Ni<sub>2</sub>Ir<sub>11</sub>CdSn<sub>12</sub>Bi<sub>2</sub> (P-3m1) / r2SCAN meta-GGA / net moment 0.00 μB/atom
ScHf<sub>4</sub>Ti<sub>4</sub>N<sub>11</sub> (P-1) / r2SCAN meta-GGA / shear modulus 146 GPa / Young's modulus 356 GPa
HfAl2 (Fd-3m), (100) surface / r2SCAN meta-GGA / surface energy 1.87 J/m2
Li<sub>3</sub>GdN<sub>2</sub> (Ia-3) / r2SCAN meta-GGA / bulk modulus 83 GPa
BaAc<sub>4</sub>P<sub>4</sub>S (I4/m) / r2SCAN meta-GGA / shear modulus 39 GPa / Young's modulus 98 GPa
WCoB3 (Cmcm), (150) surface, no spin / r2SCAN meta-GGA / work function 4.75 eV
Ba<sub>4</sub>GeSiAs<sub>8</sub> (I-4) / r2SCAN+rVV10 / density 5.12 g/cm³ / energy above competing phases 3 meV/atom / cohesive energy 3.91 eV/atom
Sr<sub>6</sub>SnO<sub>8</sub> (Fm-3m) / r2SCAN meta-GGA / volume 17.4 Å³/atom
Mg<sub>3</sub>ZnO<sub>4</sub> (I4/mmm) / r2SCAN+rVV10 / energy of formation -2.69 eV/atom
YMoO<sub>3</sub> (Pnma) / r2SCANh / energy of formation -2.86 eV/atom
NaCaSb (Pnma) / HSE06 hybrid DFT / theoretical band gap 1.73 eV
Nb<sub>6</sub>I<sub>13</sub>F (Aea2), (111) surface plane / r2SCAN+rVV10 / surface energy 0.17 J/m2
Mg<sub>5</sub>Tl<sub>2</sub>In<sub>12</sub>Si<sub>5</sub>Sb<sub>2</sub>As<sub>2</sub>P<sub>20</sub> (C2) / r2SCAN meta-GGA / density 4.26 g/cm³ / cohesive energy 3.37 eV/atom
NaSr<sub>3</sub>SnSe<sub>3</sub> (I-43m) / HSE06 hybrid DFT / theoretical band gap 1.98 eV
Mg<sub>3</sub>Nb<sub>6</sub>O<sub>11</sub> (P-3m1) / r2SCAN meta-GGA / density 5.66 g/cm³ / energy above competing phases -18 meV/atom / cohesive energy 6.43 eV/atom
Li<sub>2</sub>Au (Fm-3m) / r2SCAN meta-GGA / net moment 0.00 μB/atom
YSi2 (Cmcm) / r2SCAN meta-GGA / net moment 0.00 μB/atom
MnCo<sub>5</sub>Pt<sub>4</sub> (C2/m) / r2SCAN meta-GGA / volume 13.2 Å³/atom
Pb<sub>2</sub>Ti<sub>3</sub>O<sub>8</sub> (C2/m) / r2SCAN meta-GGA / energy of formation -2.70 eV/atom
CoGeTeO<sub>6</sub> (P4<sub>2</sub>nm) / r2SCAN+U / density 6.31 g/cm³ / energy above competing phases 10 meV/atom
ScBeAlSiC3 (P63mc) / r2SCAN meta-GGA / shear modulus 165 GPa / Young's modulus 385 GPa
VCr<sub>4</sub>Ga<sub>2</sub>Ge<sub>2</sub>C<sub>3</sub> (R3m) / DFT-LDA / net moment 0.00 μB/atom
MgMn<sub>2</sub>Si<sub>4</sub>O<sub>12</sub> (P-1) / r2SCAN+U+rVV10 / exfoliation energy without the dispersion term 3 meV/Å²
KTlTa<sub>2</sub>Te<sub>2</sub>O<sub>12</sub> (Imm2), (301) surface plane / r2SCAN meta-GGA (remark: may be polar) / surface energy 1.06 J/m2
Ti<sub>9</sub>C<sub>2</sub>O<sub>4</sub> (P-3c1) / r2SCAN meta-GGA / shear modulus 124 GPa / Young's modulus 312 GPa
TlPbSbO6 (P312), (10-11) surface / r2SCAN meta-GGA / surface energy 0.87 J/m2
Er2Pt2O7 (Fd-3m), (111) surface / r2SCAN meta-GGA (remark: may be polar) / surface energy 1.78 J/m2
Gd<sub>2</sub>O<sub>2</sub>(SO<sub>4</sub>) (C2/c) / HSE06 hybrid DFT / theoretical band gap 6.94 eV
Ba<sub>3</sub>BiI<sub>3</sub> (I4<sub>1</sub>32) / r2SCAN+rVV10 / shear modulus 8 GPa / Young's modulus 21 GPa
gold(III) phosphate (P4/n) / r2SCAN+D4 / exfoliation energy 14.1 meV/Å² / exfoliation energy without the dispersion term 2.3 meV/Å²
Li3I2Br (Cmc21), (110) surface / r2SCAN+rVV10 / surface energy 0.23 J/m2
K<sub>4</sub>YBi<sub>3</sub>S<sub>8</sub> (R-3m) / r2SCAN+rVV10 / energy of formation -1.25 eV/atom